Simulation summary

Nb(110) [Im3̄m] deposited on RbNdSe₂(101̄4) [R3̄m] was studied in r²SCAN+rVV10 (remark: this method failed a lab check: work of separation), where its ideal work of separation equals 1.26 J m⁻².
a film of Sb₂TeSe₂(0001) [R3m] on MgI₂(0001) [P3̄m1] was studied in r²SCAN+rVV10 with HSE06 band edges, where its VBO (Sb₂TeSe₂ − MgI₂) equals 1.75 eV and its CBO (Sb₂TeSe₂ − MgI₂) equals -1.88 eV.
Within HSE06 + SOC, the Ga₀.₈₇₅In₀.₁₂₅N/Ga₀.₈₇₅Al₀.₁₂₅N heterojunction grown on GaN(0001) is found to have a CBO (Ga0.875Al0.125N − Ga0.875In0.125N) of 0.479 eV, a theoretical E_g(Ga0.875In0.125N) of 2.75 eV and a theoretical E_g(Ga0.875Al0.125N) of 3.47 eV.
Within r²SCAN, a CoNb gate on a-ZrO₂ (remark: a learned potential made the glass; this method failed a lab check: effective work function on HfO₂) is found to have an EWF of 3.96 eV.
ScS(100) [Fm3̄m] deposited on Fe₄N(100) [Pm3̄m] was studied in r²SCAN+rVV10, where its ideal work of separation equals 2.21 J m⁻², its minimum interfacial distance equals 2.55 Å and its ΔΦ (ScS relative to Fe₄N) equals -1.44 eV.
Within HSE06 with r²SCAN's spin-orbit shift, an In2Se3-up/MgPSe₃ heterobilayer is found to have a theoretical E_g(MgPSe₃) of 3.04 eV and a theoretical E_g(In₂Se₃-up) of 1.50 eV.
Within r²SCAN+rVV10 with HSE06 band edges, a MoTeSe/WTe₂ heterobilayer (remark: this method failed a lab check: barrier for holes) is found to have a VBO (WTe₂ − MoTeSe) of 0.964 eV.
Within r²SCAN+rVV10, Ni₃Sn₄(001) [C2/m] deposited on In₆WO₁₂(112̄0) [R3̄] is found to have a minimum interfacial distance of 2.03 Å and an interface dipole (ID) of 0.574 eV.
Within r²SCAN+rVV10, Cd(0001) bonded to MgO(110) (rock salt structure) (remark: this method failed a lab check: a work of adhesion's change between two substrates) is found to have an ideal work of separation of 1.03 J m⁻², a work of adhesion W_ad (at most 2γ_metal) of 0.919 J m⁻² and a wetting angle of 0 deg.
I-43m Pd16S7(110) on Pm-3n Nb3Sn(110) was studied in r²SCAN+rVV10, where its ideal work of separation equals 4.65 J m⁻², its minimum interfacial distance equals 2.38 Å and its ΔΦ (Pd₁₆S₇ relative to Nb₃Sn) equals 1.51 eV.
Within r²SCAN+rVV10, Ti₅Si₄(100) [P4₁2₁2] deposited on AlSb(110) [F4̄3m] (remark: this method failed a lab check: work of separation) is found to have an ideal work of separation of 1.90 J m⁻².
ScPdSb(100) [F4̄3m] deposited on BaSnO₃(100) [Pm3̄m] was studied in r²SCAN+rVV10, where its ideal work of separation equals 2.10 J m⁻², its minimum interfacial distance equals 1.97 Å and its interface dipole (ID) equals 0.168 eV.
BaSnS₃ (P2₁/c, #14) was studied in HSE06 with spin-orbit coupling where it matters, over all directions, where its m_e* equals 0.91 mₑ.
Within r²SCAN+rVV10, NaRhO₂(0001) [R3̄m] deposited on MoTe₂(0001) [P6₃/mmc] is found to have an ideal work of separation of 0.610 J m⁻², a minimum interfacial distance of 3.20 Å and an interface dipole (ID) of -2.20 eV.
Within r²SCAN+rVV10, Hf₅Ge₃(0001) [P6₃/mcm] deposited on Bi₂Te₃(0001) [R3̄m] is found to have a minimum interfacial distance of 2.89 Å and an interface dipole (ID) of -1.68 eV.
P4mm BaTiO3(100) on F-43m ScPtSb(100) was studied in r²SCAN+rVV10 with HSE06 band edges, where its VBO (BaTiO₃ − ScPtSb) equals -3.71 eV and its CBO (BaTiO₃ − ScPtSb) equals -1.20 eV.
P-4m2 Ga2AsP(100) [zincblende (110)] on C2/m Ga2O3(100) was studied in r²SCAN+rVV10, where its ideal work of separation equals 0.621 J m⁻², its minimum interfacial distance equals 2.00 Å and its interface dipole (ID) equals 0.325 eV.
Within r²SCAN+rVV10 with HSE06 band edges, WTeSe on WS2 (remark: this method failed a lab check: barrier for holes) is found to have a VBO (WS₂ − WTeSe) of -0.451 eV.
Within r²SCAN, NiSi on Si(001), with segregated Ge is found to have an interface energy per unit area of 1.37 J m⁻².
Lu₃Si₅ in contact with SiGe(100) was studied in r²SCAN with HSE06 band edges, where its Schottky barrier height for electrons equals 0.252 eV and its Schottky barrier height for holes equals 0.782 eV.
Ag₃Sn(100) [Pmmn] deposited on BaZnO₂(0001) [P3₁21] was studied in r²SCAN+rVV10, where its minimum interfacial distance equals 2.07 Å and its interface dipole (ID) equals 0.996 eV.
Within r²SCAN, the (112̄3) facet of Fe₁₂GaSi₃ (R3̄m, #166) is found to have a specific surface energy of 2.1 J m⁻².
Within a dielectric-dependent hybrid + SOC, β-Al0.25In0.25Ga1.5O3/β-Al0.5In0.25Ga1.25O3 on β-In0.25Ga1.75O3(010) (remark: this method failed a lab check: barrier for holes) is found to have a VBO (β-Al₀.₂₅In₀.₂₅Ga₁.₅O₃ − β-Al₀.₅In₀.₂₅Ga₁.₂₅O₃) of -0.0672 eV.
a Ta₂Se₃(101̄) [P2₁/m]/InVO₄(001) [Cmcm] stack was studied in r²SCAN+rVV10 with HSE06 band edges (remark: this method failed a lab check: a barrier's change between two metals on one substrate), where its Schottky barrier height for electrons equals 1.94 eV and its Schottky barrier height for holes equals 2.71 eV.
TiO₂(100) [P4₂/mnm] deposited on AlTaO₄(010) [Pbcn] was studied in r²SCAN+rVV10, where its ideal work of separation equals 1.02 J m⁻², its minimum interfacial distance equals 1.78 Å and its interface dipole (ID) equals 0.773 eV.
AuSn₄(001) [Ccce] deposited on Co(0001) [P6₃/mmc] was studied in r²SCAN+rVV10, where its ideal work of separation equals 2.30 J m⁻², its minimum interfacial distance equals 2.57 Å and its ΔΦ (AuSn₄ relative to Co) equals -0.690 eV.
Within r²SCAN+rVV10, Ni₂Si(101) [Pnma] deposited on PtSn(101̄0) [P6₃/mmc] is found to have an ideal work of separation of 2.34 J m⁻², a minimum interfacial distance of 2.45 Å and a ΔΦ (Ni₂Si relative to PtSn) of 0.487 eV.
Within r²SCAN+rVV10, Co(0001) [P6₃/mmc] deposited on BaMg₂P₂(0001) [P3̄m1], coincidence cell 2 is found to have a minimum interfacial distance of 2.48 Å and an interface dipole (ID) of 2.31 eV.
Fm-3m Pt(100) on Aem2 Bi2TeO5(100) was studied in r²SCAN+rVV10, where its minimum interfacial distance equals 2.06 Å and its interface dipole (ID) equals 1.31 eV.
Within r²SCAN+rVV10, Sm(0001) [P6₃/mmc] deposited on HfO₂(111) [Fm3̄m] is found to have a minimum interfacial distance of 2.30 Å and an interface dipole (ID) of -0.0215 eV.
amorphous SiO₂/HfO₂ with a mixed-oxide dipole layer (75% Ge, 25% Ho) was studied in r²SCAN (remark: a learned potential made the glass), where its V_th shift equals -0.146 V, its added thickness equals 2.62 Å and its (E − E_crystalline oxide) per cation equals 0.263 eV.
C(110) [Fd3̄m] deposited on Ag₂SeO₄(011) [Fddd] was studied in r²SCAN+rVV10, where its minimum interfacial distance equals 1.44 Å and its interface dipole (ID) equals 0.0315 eV.